First-principles data

When La2O2(SO4) (C2/c) is measured, the band gap is 5.3 eV (monoclinic). According to r2SCAN0, lanthanum oxysulfate (La2O2(SO4)) (C2/c) has a calculated min. direct gap of 8.11 eV.
Measurements on KF (Fm-3m) find a band gap of 10.8 eV. At the PBE0 level, B1 potassium fluoride shows a calculated min. direct gap of 8.89 eV.
When CsBr (Pm-3m) is measured, the band gap is 7.3 eV. According to BEEF-vdW, CsCl-type CsBr (Pm-3m) has a calculated min. direct gap of 4.38 eV.
According to B3LYP, Ba6SbB3S12 (P21/c) (remark: it relaxed far from the starting structure) has a calculated min. direct gap of 3.97 eV.